We ran r2SCAN+U on CsMnGa2(PO4)3·2H2O in C2/c, No. 15 and found that its number of 4p electrons per gallium atom in filled states is 0.8, its barycentre of the filled part of the Ga 4p band referenced to the valence band edge Ev is -6.29 eV, its number of 1s electrons per hydrogen atom in filled states is 0.4, its barycentre of the filled part of the H 1s band referenced to the valence band edge Ev is -7.98 eV, its number of 3p electrons per phosphorus atom in filled states is 1.1 and its barycentre of the filled part of the P 3p band referenced to the valence band edge Ev is -6.16 eV.
We ran r2SCAN meta-GGA on AgCuSe in Pnma and found that its number of 4d electrons per silver atom in filled states is 9.9, its barycentre of the filled part of the Ag 4d band referenced to the valence band edge Ev is -4.62 eV, its number of 3d electrons per copper atom in filled states is 9.8, its barycentre of the filled part of the Cu 3d band referenced to the valence band edge Ev is -2.50 eV, its number of 4p electrons per selenium atom in filled states is 4.9 and its barycentre of the filled part of the Se 4p band referenced to the valence band edge Ev is -4.05 eV.
When La2CuGe in P21/m, No. 11 is calculated with r2SCAN meta-GGA, the number of 5d electrons per lanthanum atom in filled states is 2.1, the lanthanum 5d band centre (filled states only, Fermi level at zero) is -1.69 eV, the number of 4f electrons per lanthanum atom in filled states is 0.1, the lanthanum 4f band centre (filled states only, Fermi level at zero) is -1.37 eV, the number of 3d electrons per copper atom in filled states is 9.7 and the copper 3d band centre (filled states only, Fermi level at zero) is -3.21 eV.
When Sc4BiSb2Te in P2/m, No. 10 is calculated with r2SCAN+rVV10, the number of 3d electrons per scandium atom in filled states is 1.8, the scandium 3d band centre (filled states only, Fermi level at zero) is -2.67 eV, the number of 6s electrons per bismuth atom in filled states is 1.7, the bismuth 6s band centre (filled states only, Fermi level at zero) is -11.42 eV, the number of 6p electrons per bismuth atom in filled states is 4.0 and the bismuth 6p band centre (filled states only, Fermi level at zero) is -2.78 eV.
We ran r2SCAN meta-GGA on TaNb5Ru6 in Immm, No. 71 and found that its number of 5d electrons per tantalum atom in filled states is 3.7, its tantalum 5d band centre (filled states only, Fermi level at zero) is -3.46 eV, its number of 4d electrons per niobium atom in filled states is 4.1, its niobium 4d band centre (filled states only, Fermi level at zero) is -2.72 eV, its number of 4d electrons per ruthenium atom in filled states is 7.3 and its ruthenium 4d band centre (filled states only, Fermi level at zero) is -2.87 eV.
When La5Al2As in I4/mcm, No. 140 is calculated with r2SCAN meta-GGA, the number of 4s electrons per arsenic atom in filled states is 1.6, the arsenic 4s band centre (filled states only, Fermi level at zero) is -10.68 eV, the number of 4p electrons per arsenic atom in filled states is 3.7 and the arsenic 4p band centre (filled states only, Fermi level at zero) is -2.82 eV.
When Mg4In2Ga in Cmcm is calculated with r2SCAN meta-GGA, the number of 4p electrons per gallium atom in filled states is 3.1 and the gallium 4p band centre (filled states only, Fermi level at zero) is -2.29 eV.
When Sr2Au4Ga3Sb in P-4m2, No. 115 is calculated with r2SCAN meta-GGA, the number of 5d electrons per gold atom in filled states is 9.6, the gold 5d band centre (filled states only, Fermi level at zero) is -5.08 eV, the number of 4s electrons per gallium atom in filled states is 1.5, the gallium 4s band centre (filled states only, Fermi level at zero) is -6.29 eV, the number of 4p electrons per gallium atom in filled states is 2.5 and the gallium 4p band centre (filled states only, Fermi level at zero) is -3.08 eV.
We ran r2SCAN meta-GGA on LaMnN2 in Pmmn, No. 59 and found that its number of 5d electrons per lanthanum atom in filled states is 1.4, its barycentre of the filled part of the La 5d band referenced to the valence band edge Ev is -2.48 eV, its number of 4f electrons per lanthanum atom in filled states is 0.2, its barycentre of the filled part of the La 4f band referenced to the valence band edge Ev is -1.59 eV, its number of 3d electrons per manganese atom in filled states is 5.2 and its barycentre of the filled part of the Mn 3d band referenced to the valence band edge Ev is -3.01 eV.
We ran r2SCAN meta-GGA on Rh2CrSn in I4/mmm, No. 139 and found that its number of 5p electrons per tin atom in filled states is 2.7 and its tin 5p band centre (filled states only, Fermi level at zero) is -4.15 eV.
We ran r2SCAN meta-GGA on Ca4Ni4Sn3 in Cmcm, No. 63 and found that its number of 3d electrons per nickel atom in filled states is 9.0, its nickel 3d band centre (filled states only, Fermi level at zero) is -1.60 eV, its number of 5s electrons per tin atom in filled states is 1.6, its tin 5s band centre (filled states only, Fermi level at zero) is -7.75 eV, its number of 5p electrons per tin atom in filled states is 3.8 and its tin 5p band centre (filled states only, Fermi level at zero) is -2.50 eV.
We ran r2SCAN+rVV10 on CH7N5O3 in P-1, No. 2 and found that its number of 2p electrons per nitrogen atom in filled states is 3.5 and its barycentre of the filled part of the N 2p band referenced to the valence band edge Ev is -5.13 eV.
When Hf5Fe4Ru in P4/mmm, No. 123 is calculated with r2SCAN meta-GGA, the number of 5d electrons per hafnium atom in filled states is 3.1, the hafnium 5d band centre (filled states only, Fermi level at zero) is -2.39 eV, the number of 3d electrons per iron atom in filled states is 6.9, the iron 3d band centre (filled states only, Fermi level at zero) is -1.53 eV, the number of 4d electrons per ruthenium atom in filled states is 7.4 and the ruthenium 4d band centre (filled states only, Fermi level at zero) is -2.69 eV.
When La6AuZn5 in Immm, No. 71 is calculated with r2SCAN meta-GGA, the number of 3d electrons per zinc atom in filled states is 9.9 and the zinc 3d band centre (filled states only, Fermi level at zero) is -7.19 eV.
We ran r2SCAN+rVV10 on Cs4Cu2BiAs in Amm2 and found that its number of 5p electrons per cesium atom in filled states is 6.0, its barycentre of the filled part of the Cs 5p band referenced to the valence band edge Ev is -9.87 eV, its number of 3d electrons per copper atom in filled states is 9.8, its barycentre of the filled part of the Cu 3d band referenced to the valence band edge Ev is -2.01 eV, its number of 6s electrons per bismuth atom in filled states is 1.8 and its barycentre of the filled part of the Bi 6s band referenced to the valence band edge Ev is -9.81 eV.
We ran r2SCAN meta-GGA on Y2IrSn4 in Amm2 and found that its number of 4d electrons per yttrium atom in filled states is 2.1, its yttrium 4d band centre (filled states only, Fermi level at zero) is -2.32 eV, its number of 5d electrons per iridium atom in filled states is 8.2, its iridium 5d band centre (filled states only, Fermi level at zero) is -2.98 eV, its number of 5s electrons per tin atom in filled states is 1.4 and its tin 5s band centre (filled states only, Fermi level at zero) is -7.79 eV.
We ran r2SCAN meta-GGA on LaPdBeN in P4/nmm, No. 129 and found that its number of 2p electrons per nitrogen atom in filled states is 4.0 and its nitrogen 2p band centre (filled states only, Fermi level at zero) is -3.30 eV.
When CaBiO2(NO3) in Imm2, No. 44 is calculated with r2SCAN+rVV10, the number of 2p electrons per oxygen atom in filled states is 4.8 and the barycentre of the filled part of the O 2p band referenced to the valence band edge Ev is -2.67 eV.
When TmBi2O4Br in P4/mmm, No. 123 is calculated with r2SCAN meta-GGA, the number of 2p electrons per oxygen atom in filled states is 5.0, the barycentre of the filled part of the O 2p band referenced to the valence band edge Ev is -2.53 eV, the number of 4p electrons per bromine atom in filled states is 5.5 and the barycentre of the filled part of the Br 4p band referenced to the valence band edge Ev is -1.81 eV.
We ran r2SCAN meta-GGA on AgZnGa2 in C2/c and found that its number of 4p electrons per gallium atom in filled states is 2.4 and its gallium 4p band centre (filled states only, Fermi level at zero) is -3.91 eV.
When Sc2IrPt3Sn4 in P-4m2 is calculated with r2SCAN meta-GGA, the number of 5s electrons per tin atom in filled states is 1.4, the tin 5s band centre (filled states only, Fermi level at zero) is -8.34 eV, the number of 5p electrons per tin atom in filled states is 2.9 and the tin 5p band centre (filled states only, Fermi level at zero) is -3.88 eV.
When RbScGeBr6 in P312 is calculated with r2SCAN+rVV10, the number of 4p electrons per rubidium atom in filled states is 6.0, the barycentre of the filled part of the Rb 4p band referenced to the valence band edge Ev is -9.77 eV, the number of 3d electrons per scandium atom in filled states is 1.5, the number of 4s electrons per germanium atom in filled states is 2.0, the barycentre of the filled part of the Ge 4s band referenced to the valence band edge Ev is -5.79 eV and the number of 4p electrons per germanium atom in filled states is 1.6.
We ran r2SCAN+rVV10 on Y4GeSe2 in Cmcm, No. 63 and found that its number of 4d electrons per yttrium atom in filled states is 2.1, its yttrium 4d band centre (filled states only, Fermi level at zero) is -2.58 eV, its number of 4s electrons per germanium atom in filled states is 1.4, its germanium 4s band centre (filled states only, Fermi level at zero) is -8.45 eV, its number of 4p electrons per germanium atom in filled states is 3.3 and its germanium 4p band centre (filled states only, Fermi level at zero) is -2.20 eV.
When Ca3LaMg4 in P4/mmm, No. 123 is calculated with r2SCAN meta-GGA, the number of 5d electrons per lanthanum atom in filled states is 2.9, the lanthanum 5d band centre (filled states only, Fermi level at zero) is -1.07 eV, the number of 4f electrons per lanthanum atom in filled states is 0.1 and the lanthanum 4f band centre (filled states only, Fermi level at zero) is -0.57 eV.